DFT results

Task: estimate the LDA result for ordered CsAuI1.5Cl1.5 (Fmm2, No. 42).
Answer: hole eff. mass (directional harmonic avg.) 1.244 m_0